Calculated properties

Li2UF8 (No. 139)
functional: DFT-PBEsol
maximum zone-centre phonon frequency ω_max of the modelled cell: 579.9 1/cm

CaZn3In4N4 (No. 107)
functional: PET-OMAD-S (machine-learned potential)
remark: doubtful: it relaxed to a cell whose proportions differ from the given one's by over 8%
maximum zone-centre phonon frequency ω_max of the modelled cell: 557.5 1/cm
CaInN–ZnInN mixing energy (P4/nmm endmembers as reference): 93.22 meV atom⁻¹

ScInCrWO8 (No. 156)
functional: SevenNet-l3i5 (machine-learned potential)
maximum zone-centre phonon frequency ω_max of the modelled cell: 971.6 1/cm

AgAu2VSe4 (No. 111)
functional: SevenNet-l3i5 (machine-learned potential)
maximum zone-centre phonon frequency ω_max of the modelled cell: 303.1 1/cm

BaCu2InSeS3 (No. 8)
functional: MACE-MPA-0 (machine-learned potential)
maximum zone-centre phonon frequency ω_max of the modelled cell: 304.6 1/cm
BaCu2InS4–BaCu2InSe4 mixing energy (I-42m endmembers as reference): -1.960 meV atom⁻¹

Sc2IrRu3As4 (C222)
functional: SevenNet-0 (machine-learned potential)
maximum zone-centre phonon frequency ω_max of the modelled cell: 291.1 1/cm

Pb6Se5S (No. 189)
functional: MACE-MPA-0 (machine-learned potential)
maximum zone-centre phonon frequency ω_max of the modelled cell: 154.7 1/cm
PbS–PbSe mixing energy (P63/mmc endmembers as reference): -0.802 meV atom⁻¹

Ag7Au2Cu6 (No. 146)
functional: PET-MAD-S 1.6 (machine-learned potential)
maximum zone-centre phonon frequency ω_max of the modelled cell: 217.8 1/cm
Au3Cu2–Ag3Cu2 mixing energy (P-3m1 endmembers as reference): -14.45 meV atom⁻¹

ordered TaPtSi0.25Ge0.75 (No. 6)
functional: SevenNet-0 (machine-learned potential)
remark: doubtful: it relaxed to a cell whose proportions differ from the given one's by over 8%
maximum zone-centre phonon frequency ω_max of the modelled cell: 389.2 1/cm

ordered Hf0.5Ti2.5Co2Li3 (No. 38)
functional: MACE-MPA-0 (machine-learned potential)
maximum zone-centre phonon frequency ω_max of the modelled cell: 410.2 1/cm
Hf3Co2Li3–Ti3Co2Li3 mixing energy (P-62m endmembers as reference): 3.757 meV atom⁻¹

Sr3IrO6 (No. 12)
functional: MACE-MPA-0 (machine-learned potential)
maximum zone-centre phonon frequency ω_max of the modelled cell: 681.4 1/cm

Li3Zn5Ag6 (Amm2)
functional: PET-OMAD-S (machine-learned potential)
maximum zone-centre phonon frequency ω_max of the modelled cell: 403.6 1/cm
Li4Ag3–Zn4Ag3 mixing energy (I4/mmm endmembers as reference): -44.64 meV atom⁻¹

BiSbO4 (No. 88)
functional: MACE-MPA-0+D3(BJ) (machine-learned potential)
maximum zone-centre phonon frequency ω_max of the modelled cell: 688.6 1/cm

ordered Rb0.25K0.75CO (No. 38)
functional: SevenNet-0 (machine-learned potential)
maximum zone-centre phonon frequency ω_max of the modelled cell: 2253 1/cm

ordered CsK0.25Rb0.75HgTe (No. 16)
functional: MACE-MPA-0 (machine-learned potential)
maximum zone-centre phonon frequency ω_max of the modelled cell: 98.60 1/cm
CsRbHgTe–CsKHgTe mixing energy (P4222 endmembers as reference): 1.471 meV atom⁻¹

ordered AgAl0.25In0.25Ga0.5S2 (No. 12)
functional: PET-OMAD-S (machine-learned potential)
maximum zone-centre phonon frequency ω_max of the modelled cell: 422.6 1/cm
Ag2InGaS4–Ag2AlGaS4 mixing energy (P-3m1 endmembers as reference): -0.267 meV atom⁻¹